Computed values

r2SCAN run on (11-20) VNbTa2N4 surface [P-6m2, hexagonal], d_slab = 4.3 Å finished: average nearest-neighbor distance = 2.052 Å, height difference between the highest and lowest nuclei in the film = 2.826 Å, min. internuclear distance = 1.967 Å
PBEsol run on (100) Ru2NpSi2 surface [I4/mmm, tetragonal], d_slab = 4.1 Å finished: average nearest-neighbor distance = 2.468 Å, height difference between the highest and lowest nuclei in the film = 2.479 Å, min. internuclear distance = 2.370 Å
HSE06 run on (100) BiBaS2F surface [P4/nmm, tetragonal], d_slab = 6.3 Å finished: average nearest-neighbor distance = 2.574 Å, height difference between the highest and lowest nuclei in the film = 4.588 Å, min. internuclear distance = 2.435 Å
HSE06 run on (100) MoNaKO2F4 surface [P4/nmm, tetragonal], d_slab = 6.0 Å finished: average nearest-neighbor distance = 1.980 Å, height difference between the highest and lowest nuclei in the film = 6.357 Å, min. internuclear distance = 1.740 Å
HSE06 run on (11-20) Zn3MgSSe3 surface [P3m1, trigonal], d_slab = 6.0 Å finished: average nearest-neighbor distance = 2.384 Å, height difference between the highest and lowest nuclei in the film = 4.530 Å, min. internuclear distance = 2.258 Å
r2SCAN run on (010) Mo3Ti4 surface [Cm, monoclinic], d_slab = 4.7 Å finished: average nearest-neighbor distance = 2.558 Å, height difference between the highest and lowest nuclei in the film = 3.062 Å, min. internuclear distance = 2.451 Å
r2SCAN run on (110) CuNiSc surface [I4mm, tetragonal], d_slab = 6.8 Å finished: average nearest-neighbor distance = 2.504 Å, height difference between the highest and lowest nuclei in the film = 4.819 Å, min. internuclear distance = 2.415 Å
PBEsol run on (110) Co2ZrY surface [P4/mmm, tetragonal], d_slab = 6.8 Å finished: average nearest-neighbor distance = 2.632 Å, height difference between the highest and lowest nuclei in the film = 4.978 Å, min. internuclear distance = 2.488 Å